Al<sub>2</sub>Ga (C2/c) was studied in GGA-PBEsol, where its formation enthalpy equals 0.0 eV atom⁻¹.
Within r²SCAN, MoNb<sub>2</sub>Si<sub>6</sub> (C222) is found to have a formation enthalpy of -0.5 eV atom⁻¹.
AlI<sub>3</sub>O<sub>9</sub> (P6<sub>3</sub>) was studied in GGA-PBEsol, where its formation enthalpy equals -1.0 eV atom⁻¹.
Within LAK, C<sub>5</sub>Ge<sub>3</sub>Si<sub>5</sub>Sn<sub>3</sub> (Pm) is found to have a formation enthalpy of 0.5 eV atom⁻¹.
AsGa<sub>2</sub>In<sub>3</sub>P<sub>3</sub>Sb (Pm) was studied in GGA-PBEsol (remark: doubtful: it includes the strain energy of another functional's geometry), where its formation enthalpy equals -0.2 eV atom⁻¹.
A two-dimensional crystal of HfS<sub>5</sub>SeZr (Pm) (1L nanosheet) was studied in rev-vdW-DF2 (remark: doubtful: it includes the strain energy of another functional's geometry), where its formation enthalpy equals -1.3 eV atom⁻¹.
Al<sub>6</sub>Co<sub>2</sub>RhRu<sub>3</sub> (Cmmm) was studied in PET-OMat-S (machine-learned potential), where its formation enthalpy equals -0.7 eV atom⁻¹.
A two-dimensional crystal of beta-InSe (P6<sub>3</sub>/mmc) (1L nanosheet) was studied in PBE+D3(BJ), where its formation enthalpy equals -0.4 eV atom⁻¹.